Computed values

When 121Sb Mössbauer spectroscopy of monoclinic Rb3LaSb2Te6 in C2/m is calculated with r2SCAN+rVV10, the Sb Mössbauer shift δ (w.r.t. InSb) is -7.27 mm/s, the e²qQ for Sb is 0.80 mm/s, the Vzz(Sb) is -1.83 ×10²¹ V/m² and the EFG asymmetry parameter η at the Sb site is 0.04.
When tetragonal Cs2TlAg2Br7 in I4/mmm is calculated with r2SCAN+rVV10, the bare intraband plasma frequency ħω_p is 2.33 eV, the lowest of the three principal unscreened plasma energies is 0.23 eV, the energy of the lowest-lying plasmon is 1.51 eV, the spectral width of the transmission window above the plasmon is 0.00 eV, the αs (opaque sample) is 70 % and the T_vis of a 10 nm film is 93 %.
When rhombohedral CaTi(SO4)3 in R3c is calculated with r2SCAN, the electron effective mass for density of states calculations is 12 m₀, the effective density of states at the conduction band edge at 300 K is 1.1e+21 per cm³, the energy separation to the next conduction band is 0.00 eV, the effective hole mass is 11 m₀, the hole DOS effective mass is 13 m₀ and the NV (300 K) is 1.1e+21 per cm³.
When monoclinic Na5Co3F14 in P21/c is calculated with r2SCAN+U, the average Na Bader charge is 0.91 e, the average Co Bader charge is 2.00 e and the average F Bader charge is -0.76 e.